First-principles data

Within WC, a (110)-oriented surface of Ca4ZnAl [P4/mmm, #123] (13.0 Å film) (remark: doubtful) is found to have an electronic density of states near the Fermi level (within about 0.2 eV) of 0.834 states/eV per atom.
Within WC, a (100)-oriented surface of NaLi2CrO4 [I-42m, #121] (7.5 Å film) is found to have a work function of 4.1 eV.